Calculated properties

| Formula | Space group | Case | Theory | Remark | Result |
|---|---|---|---|---|---|
| CdTe | F-43m | strained along the (111) plane normal, no lateral cell relaxation | RPBE | not checked against measurements | ideal strength in uniaxial strain (first peak of the true stress) 3.96 GPa; engineering tensile strain at the peak stress 11.4 % |
| hydroxylated alpha-phase Al<sub>2</sub>O<sub>3</sub> (0001) with 15.3 × 10¹⁴ bridging OH groups per cm² | - | C atom (in a molecule with no bond to the surface; bonded to 3 C and Pt) of intact adsorbed Pt(MeCp)Me3, surface concentration Γ = 0.73 nm⁻² | HSE06 ΔSCF on r2SCAN+rVV10 geometries | its lab check passed, but had no case like this | core-level C 1s binding energy (from the vacuum level of the adsorbate-free surface, calibrated to one measured line) 289.81 eV |
| monoclinic Ga<sub>2</sub>O<sub>3</sub> | - | calcium-on-gallium substitution next to a zirconium-on-gallium substitution, charge +1, spin 1/2, on the Ga site with 6 O at a mean 2.00 Å and the Ga site with 6 O at a mean 2.00 Å, about C1 symmetry, nucleus: Ca with 6 O at 2.15 to 2.31 Å, part of the defect, 2.29 Å from the atom with the most spin | DD-PBE0 on HSE06 geometries | the isotropic part lacks core polarization | isotropic ⁴³Ca hyperfine coupling a 2.33 MHz; axial ⁴³Ca hyperfine coupling b (A∥ = a + 2b) -0.43 MHz |
| diamond-cubic Ge | Fd-3m | Al on Ge's site next to S on Ge's site, at the measured lattice, charge 0, spin 1/2, about C3v symmetry, nucleus: Ge with 4 Ge at 2.45 Å, 7.92 Å from the atom with the most spin, mean of 6 alike | PBEsol on HSE06 geometries | the cell is far too small for this state; sensitive to the k-mesh; the isotropic part lacks core polarization | isotropic ⁷³Ge hyperfine coupling a -12.4 MHz; axial ⁷³Ge hyperfine coupling b (A∥ = a + 2b) -0.21 MHz |
| wurtzite GaN | - | iridium interstitial, charge +2, spin 1/2, about Cs symmetry, nucleus: Ga with 4 N at 1.95 to 1.97 Å, 3.64 Å from the atom with the most spin | r2SCAN on HSE06 geometries | this charge is never the stable one; the isotropic part lacks core polarization; in a test radical the isotropic part was over 25% off the all-electron value | isotropic ⁶⁹Ga hyperfine coupling a 7.75 MHz; axial ⁶⁹Ga hyperfine coupling b (A∥ = a + 2b) 0.47 MHz |
| Nb2N | P-31m | V on Nb's site, rich limits set by the pure elements or spontaneous vacancies, ignoring other compounds | RPBE on r2SCAN geometries | not checked against measurements | solution energy (Nb-rich, V from bulk V) 0.28 eV; solution energy (N-rich, V from bulk V) -0.94 eV |
| In-vacancy defect near the interface of pseudomorphically strained In<sub>0.5</sub>Ga<sub>0.5</sub>As on InP(001) | - | 0.8 Å from interface 1 on the InP side, at a site with 2 As and 2 P nearest neighbours | HSE06 | one site in one model; one charge is only metastable; the defect moves or rebonds away from this site; not converged with the cell's size; this method missed its lab check; includes rebonding | mass-weighted displacement ΔQ between the charge states (+3/+1) 29.9 amu^½ Å |
| ferroelectric orthorhombic HfO<sub>2</sub> | - | fluorine-on-oxygen substitution next to a silicon-on-hafnium substitution, charge 0, spin 1/2, on the O site with 3 Hf at a mean 2.10 Å, about C1 symmetry, nucleus: O with 3 Hf at 2.09 to 2.16 Å, 2.51 Å from the atom with the most spin | HSE06 | this charge is never the stable one; the electron may be partly the host's own | isotropic ¹⁷O hyperfine coupling a -36.0 MHz; axial ¹⁷O hyperfine coupling b (A∥ = a + 2b) -5.07 MHz; quadrupole coupling eQVzz/h of ¹⁷O 1.53 MHz; field-gradient asymmetry η 0.69; net spin on the atom (in its Voronoi cell) 0.046 electrons; net s spin on the atom (in its PAW sphere) 0.004 electrons |
| Sb on Ni's site in amorphous Ni50Ta50 | - | mean over sites | r²SCAN | not checked against measurements; a learned potential made the glass; only 2 sites gave a value; sites were chosen for an easy hop of the host's atom | binding energy to a neighbouring Ni vacancy (positive if they attract) 0.44 eV |
| zinc blende GaAs | - | iridium-on-gallium substitution, charge 0, spin 1, about Cs symmetry, nucleus: As with 1 Ir at 2.40 Å and 3 Ga at 2.45 to 2.49 Å, 2.4 Å from the atom with the most spin, mean of 2 alike | HSE06 | the ground state is unsure | quadrupole coupling eQVzz/h of ⁷⁵As 26.8 MHz; field-gradient asymmetry η 0.87; net spin on the atom (in its Voronoi cell) 0.130 electrons; net s spin on the atom (in its PAW sphere) 0.006 electrons; net p spin on the atom (in its PAW sphere) 0.043 electrons; net d spin on the atom (in its PAW sphere) 0.006 electrons |
| amorphous In-Ga mixed oxide with a molar In-to-Ga ratio of 1:2 | - | O atom (bonded to 2 In and 1 Ga; 3.69 Å from the defect) at interstitial H (charge -1; as a hydroxyl; nearest metals Ga at 2.3 Å, Ga at 2.5 Å, Ga at 2.5 Å, Ga at 2.6 Å and In at 3.0 Å) | LAK on r2SCAN geometries | such values missed their lab check; a learned potential made the glass; metals trap two of the electrons, and in HSE06 such forms are almost never as stable as charge +1; includes a lasting rearrangement of the glass | quadrupole coupling C_Q of ¹⁷O 4.66 MHz |
| N_O defect near the interface between amorphous Al<sub>2</sub>O<sub>3</sub> and the amorphous InGaZn<sub>4</sub>O<sub>7</sub> beneath it | - | interface 1, depth 6.4 Å into a-InGaZn<sub>4</sub>O<sub>7</sub>, CN(Ga) = 1, CN(In) = 1, CN(Zn) = 2 | HSE06 | one site in one model; this method missed its lab check | isotropic N-14 hyperfine coupling of the atom with the most spin (charge state +3) 21.8 MHz |
| Si(100)-(2×1), with one H on each dimer atom | - | one impact of a neutral 15 eV Ar atom, incident along the normal, aimed at a point 0.1 Å from the middle of the widest gap between the top atoms, on a line that passes 1.91 Å from Si 1.2 Å below the top and 0.15 Å from Si 2.5 Å below the top, slab at 0 K | RPBE molecular dynamics | not checked against measurements; one trajectory, not a mean | number of the slab's bonds left broken (between the atoms that remain, after relaxing) 2; number of new bonds in the slab (between the atoms that remain, after relaxing) 0.00 |
| Al2O3 on GaN(0001) | - | added F atom (bonded to 1 Al at 1.78 Å; 0.5 Å into the amorphous Al2O3 from the interface at the Ga face (0001) of GaN) at an O vacancy with added 2 F (charge 0; 0.7 Å into the amorphous Al2O3 from the interface at the Ga face (0001) of GaN) in a stack | HSE06 ΔSCF | atoms' shifts narrowly missed their lab check; one small model of the interface; the glass has partly ordered | core-level F 1s binding energy (from the valence band maximum of GaN, calibrated to one measured line) 683.16 eV |
| α-cristobalite SiO2(101) with 4.9 single silanols per nm² | - | band of the antisymmetric C-H stretch of CH2 bonded to C and Zn (one mode per cell) at the reacting site after the step O-SiMe3* + ZnEt2 → O-ZnEt* + SiMe3Et (earlier: SiMe3(NMe2) binds at O-H and loses NMe2 as HNMe2), 1.6 nm² cell | r2SCAN+rVV10 | such values missed their lab check in r2SCAN+rVV10; the product may have lower forms | harmonic wavenumber 3032 cm-1; anharmonic wavenumber (Morse estimate) 2899 cm-1; harmonic wavenumber with D in place of H 2240 cm-1 |
| PtSi | Pnma | structure type MnP, b < a < c, shear plane (101), shear direction [010], all other σ<sub>ij</sub> = 0 | RPBE | the same calculation in r2SCAN missed its lab check; in r2SCAN the structure is unstable, or nearly so, even before it's strained; earlier instabilities weren't tested | ideal shear strength (first peak of the true stress) 5.61 GPa |
| thermal ALD of CoSi on Co/Si-terminated CoSi(100) from CoCp2, then SiH3N(CH3)2 | - | doses: 10 Pa for 2 s then 100 Pa for 10 s, with 5 s purges | a mean-field microkinetic model on optB88-vdW//rev-vdW-DF2 (worse than guessing on published processes) | this model missed its lab check; growth from the precursor alone may be false; the model has no sink for the precursor's carbon, so any that stays limits growth; no growth of CoSi, with solid C favoured; that may be false, as this functional puts deposition too far uphill | net Co growth per cycle (200 °C) 0.00 atoms/nm²; net Si growth per cycle (200 °C) 0.00 atoms/nm²; net Co growth per cycle (300 °C) 0.00 atoms/nm²; net Si growth per cycle (300 °C) 0.00 atoms/nm² |
| Si-Si back-bond oxidation of edge SiH<sub>2</sub>-Si on an H-saturated Si10 cluster mimicking a (100) silicon face, by peroxyacetic acid and HF in water | - | 3 more explicit waters, c(etchant) = 1 mol/L, etchant preassembled, oxidation in multiple steps | r2SCAN-D4/SMD//B3LYP-D4 | this method missed its lab check | Gibbs energy of the reactant complex relative to the separated reactants (25 °C) 27.4 kJ/mol; Gibbs energy of the first transition state relative to the separated reactants (Si-O forms, 25 °C) 110.1 kJ/mol; Gibbs energy of the intermediate relative to the separated reactants (adduct, 25 °C) 93.4 kJ/mol; Gibbs energy of the second transition state relative to the separated reactants (Si-O forms, Si-Si breaks and O-O breaks, 25 °C) 90.3 kJ/mol; Gibbs energy of the product complex relative to the separated reactants (25 °C) -427.4 kJ/mol |
| 5-fold site on the ScF<sub>3</sub>(100) surface | - | reaction Sc(OiPr)* + 2 F* → Sc vacancy + ScF2(OiPr)(g) at a top Sc atom (originally bonded to 5 F), A = 1.62 nm² per surface cell | rev-vdW-DF2//r2SCAN+rVV10 | not checked against measurements; includes a rearrangement of the surface; the vacancy's form may be peculiar to r2SCAN+rVV10 | desorption energy of the etch product 5.22 eV |
| clean W(110) surface | - | C atom (bonded to 3 C, and to W of the surface) of intact adsorbed (2,4-dimethylpentadienyl)(ethylcyclopentadienyl)ruthenium, surface concentration Γ = 0.88 nm⁻² | r2SCAN ΔSCF on r2SCAN+rVV10 geometries | its lab check passed, but had no case like this; partly dissociated, with a bond stretched by over 18% | core-level C 1s binding energy (from the Fermi level, calibrated to one measured line) 284.10 eV |
| H<sub>2</sub>O adsorbate on Si-terminated TaSi<sub>2</sub>(10-12) bearing 11.8 O atoms nm⁻² | - | lateral cell area: 1.53 nm² | rev-vdW-DF2 | the surface itself rearranges; the layer rearranges into a lower form than its reference | net Bader charge on the adsorbate -0.06 e; work function change on adsorption -0.45 eV; highest harmonic wavenumber of the adsorbate 3565 cm-1 |
| Ta<sub>4</sub>N<sub>5</sub> | I4/m | - | r²SCAN | - | energy of formation -1.2 eV/atom |
| In:CdS in the wurtzite (P6₃mc) phase at [In] = 1.2×10²¹ cm⁻³ (6.25% of the Cd sites) | - | periodic impurity array (q = 0), undoped r2SCAN+rVV10 latt. params., w/o SOC | HSE06 on r2SCAN geometries | this method missed its lab check | rise of the absorption edge (undoped host with as many electrons in rigid bands) 1.634 eV; optical effective mass (undoped host with as many electrons in rigid bands) 0.481 m_e; unscreened plasma energy (undoped host with as many electrons in rigid bands) 1.89 eV |
| cubic BAs | - | cadmium-on-boron substitution | r2SCAN with HSE06 band edges | not converged with the cell's size; this method missed its lab check on levels | zero phonon line (electron capture at charge 0) 1.18 eV; relaxation energy (electron capture at charge 0) 0.12 eV; mean phonon energy (electron capture at charge 0) 70 meV; lower bound on the Huang Rhys factor (electron capture at charge 0) 1.7; classical barrier to nonradiative capture (electron capture at charge 0) 2.44 eV; emission width at 300 K (electron capture at charge 0) 0.23 eV |
| sphalerite-structure AlN:(In,Lu) with 8.33 at.% In and 8.33 at.% Lu relative to all cations | - | unstressed, disorder represented by a single Al<sub>40</sub>In<sub>4</sub>Lu<sub>4</sub>N<sub>48</sub> quasirandom cell | r2SCAN+rVV10 | - | effective coordination number of Al 4.0; mean bond length of Al 1.903 Å; effective coordination number of Lu 4.0; mean bond length of Lu 2.136 Å; effective coordination number of In 4.0; mean bond length of In 2.127 Å |
| 3C-GaP | - | gallium monovacancy next to the hydrogen interstitial, charge 0, spin 1, about C3v symmetry, nucleus: Ga with 4 P at 2.36 to 2.38 Å, 2.36 Å from the atom with the most spin, mean of 6 alike | HSE06 | rough, as it's sensitive to the k-mesh; the isotropic part lacks core polarization | isotropic ⁶⁹Ga hyperfine coupling a -13.9 MHz; axial ⁶⁹Ga hyperfine coupling b (A∥ = a + 2b) 3.14 MHz |
| Ru(10-10) with 6.5 Cl per nm² on its terrace | - | etch step *RuO3 + *Cl → RuO3Cl(g) (the Ru is an adatom, and takes Cl from the terrace), 0.92 nm² cell | r2SCAN+rVV10 | r2SCAN+rVV10's magnetism here may be an artefact | Ru-Cl distance at the transition state (a bond that the reaction forms) 3.09 Å; Ru-Cl distance at the transition state (a bond that the reaction breaks, shorter of two) 2.44 Å; Ru-Cl distance at the transition state (a bond that the reaction breaks, longer of two) 3.23 Å; lower bound on the transition state's imaginary frequency 69 cm-1 |
| S substituting for Cu at the coincidence interface of Al-terminated θ-CuAl2(001) with N-terminated WC-type TaN(0001) | - | one solute atom per 1.08 nm², matched at 3:15 surface cells, rotated by 15°, TaN strained by 0.1% and -3.7% | RPBE | not checked against measurements; an idealized interface, with no sites tried inside the TaN; the solute relaxes over 1 Å off that site | segregation energy from its most stable form, off the lattice sites beside an empty Cu site, in bulk CuAl2 (negative if bound) (most stable site) -1.47 eV |
| Hf_In defect near the interface between amorphous HfO<sub>2</sub> and the amorphous In<sub>3</sub>GaZn<sub>2</sub>O<sub>8</sub> beneath it | - | interface 1, depth 6.6 Å into a-In<sub>3</sub>GaZn<sub>2</sub>O<sub>8</sub>, 6 oxygen neighbors | HISS | one site in one model; shallow levels aren't counted | stable charge across the gap of amorphous In3GaZn2O8 1 e |
| a shorted capacitor of tetragonal (P4mm) PbTiO3 (001) between VN(001) electrodes | - | 16 cation planes thick, ending in TiO2 below and PbO above, rock-salt VN strained to fit the film, abrupt single-domain model, polarized toward the top interface | HSE06 band edges on the r2SCAN+rVV10 line-up | this method missed its lab check; the electrode is strained by up to 5.3%; sensitive to spin; carriers spilled into the film in r2SCAN+rVV10, so barriers and fields reflect a pinned band edge, not the interface; electrons in the film probably pin an interface's barrier | electron barrier (interface that the polarization points away from) 0.51 eV; electron barrier (interface that the polarization points toward) 0.36 eV; hole barrier (interface that the polarization points away from) 2.42 eV; hole barrier (interface that the polarization points toward) 2.57 eV |
| 4H-SiC | P6<sub>3</sub>mc | aluminum-on-silicon substitution next to a carbon monovacancy, 4H, q = -1, C site (4 × Si at 1.88–1.90 Å) + Si site (4 × C at 1.88–1.89 Å) | r²SCAN | the ground state's spin is unsure; the vacancy's electrons may be shared out unevenly | Bader charge of Si (mean over 4 atoms 3.2 Å from the defect's centre) 2.74 e; Bader charge of C (mean over 2 atoms 3.6 Å from the defect's centre) -2.73 e; Bader charge of C (one atom 3.8 Å from the defect's centre) -2.72 e |
| rock salt MgO | - | boron-on-magnesium substitution next to a gallium-on-magnesium substitution, +1 charge state, S = 1/2, symmetry close to Cs | PBEsol on HSE06 geometries | this charge is never the stable one | net spin on all the B atoms 0.53 electrons; net spin on all the Ga atoms 0.01 electrons; net spin on all the Mg atoms 0.13 electrons; net spin on all the O atoms 0.33 electrons |